DFT results

Al₂HfSi in Cmcm, No. 63 / r2SCAN meta-GGA / states at Fermi level with spin-orbit coupling 0.29 per eV per atom / cohesive energy with spin-orbit coupling 4.81 eV/atom
Ba₃Co₄Ga₄ in I4̄2m, No. 121 / r2SCAN meta-GGA / nearest neighbours (Co–Co) 2.36 Å / nearest neighbours (Co–Ga) 2.54 Å / nearest neighbours (Ba–Ga) 3.22 Å
MoO₆SrU in C2/c, No. 15 / r2SCAN+U / calculated band gap 1.17 eV
B₅Gd₂ in P2₁/c, No. 14 / r2SCAN meta-GGA / formation energy -0.62 eV per atom